Calculated properties

At the r2SCAN meta-GGA level, the barium iridium tantalum oxide Ba2IrTaO6 (Fm-3m, #225) shows a bulk modulus of 188 GPa.

According to r2SCAN meta-GGA, a (111)-oriented surface of Cu3Au-type Pt3Sn has a surface energy of 1.37 J/m².